Computed values

formula; space group; method; electronic DOS in a window of about ±0.2 eV centered on the Fermi energy [states/eV per atom]
Ti2ZrSe4Te2; No. 164; LDA; 0.331